Computed values

Task: estimate the r2SCAN result for a Ga atom (bonded to 5 O; 2.40 Å from the defect) at interstitial H (charge +1; as a hydroxyl; nearest metals Ga at 2.4 Å, Ga at 2.4 Å, Ga at 2.6 Å, Ga at 2.9 Å and Ga at 2.9 Å) in Ga-Zn-O in the amorphous phase (Ga:Zn at. ratio 2:1) (remark: not checked against measurements; a learned potential made the glass; includes a lasting rearrangement of the glass; without the cell's charged background, about 0.2 eV higher per unit of positive charge; with the core hole its sign may differ).
Answer: Ga 1s BE shift (initial state only) vs. mean Ga BE of the defect-free film 0.34 eV and initial-state contribution to the Ga 1s binding energy shift, referenced to the same atom with no defect present 0.18 eV

Task: estimate the r2SCAN result for a Ga atom (bonded to 5 O; 3.01 Å from the defect) at interstitial H (charge -1; as H on metal; nearest metals Ga at 1.6 Å, Ga at 1.8 Å, Ga at 2.8 Å, Ga at 2.8 Å and Ga at 3.0 Å) in amorphous Ga2O3 (remark: not checked against measurements; a learned potential made the glass; usually not the lowest form at this charge; includes a lasting rearrangement of the glass; without the cell's charged background, about 0.2 eV higher per unit of positive charge; with the core hole its sign may differ).
Answer: Ga 1s BE shift (initial state only) vs. mean Ga BE of the defect-free film 0.07 eV and initial-state contribution to the Ga 1s binding energy shift, referenced to the same atom with no defect present 0.05 eV

Task: estimate the r2SCAN result for a Ga atom (bonded to 4 O; 3.86 Å from the defect) at an O vacancy (charge 0; the missing O was bonded to 3 Ga; nearest metals Ga at 1.9 Å, Ga at 2.2 Å, Ga at 2.4 Å, Ga at 2.6 Å and Ga at 3.9 Å) in In-Ga-O in the amorphous phase (In:Ga at. ratio 1:5) (remark: not checked against measurements; a learned potential made the glass; with the core hole its sign may differ).
Answer: Ga 1s BE shift (initial state only) vs. mean Ga BE of the defect-free film -0.46 eV and initial-state contribution to the Ga 1s binding energy shift, referenced to the same atom with no defect present -0.15 eV

Q: What does r2SCAN give for a Ga atom (bonded to 4 O; 3.61 Å from the defect) at an O vacancy (charge 0; the missing O was bonded to 1 In and 3 Ga; nearest metals Ga at 1.5 Å, Ga at 2.0 Å, Ga at 2.4 Å, In at 2.5 Å and Ga at 3.2 Å) in amorphous phase of In-Ga-Zn-O with 1:4:1 cation stoichiometry (remark: not checked against measurements; a learned potential made the glass; with the core hole its sign may differ)?
A: The Ga 1s BE shift (initial state only) vs. mean Ga BE of the defect-free film is 0.02 eV and the initial-state contribution to the Ga 1s binding energy shift, referenced to the same atom with no defect present is -0.22 eV.

Q: What does r2SCAN give for a Ga atom (neighbours O at 1.81, 1.83 and 1.83 Å; H at 1.62 Å; nearest metal Ga at 2.93 Å; 1.62 Å from the defect) at an O vacancy holding one H (charge +1; as H on metal; the missing O was bonded to 3 Ga; nearest metals Ga at 1.6 Å, Ga at 1.9 Å, Ga at 2.3 Å, Ga at 3.2 Å and Ga at 3.6 Å) in amorphous Ga-Zn oxide (Ga:Zn = 5:1) (remark: not checked against measurements; a learned potential made the glass; includes a lasting rearrangement of the glass; without the cell's charged background, about 0.2 eV higher per unit of positive charge; with the core hole its sign may differ)?
A: The Ga 1s BE shift (initial state only) vs. mean Ga BE of the defect-free film is 0.29 eV and the initial-state contribution to the Ga 1s binding energy shift, referenced to the same atom with no defect present is 0.27 eV.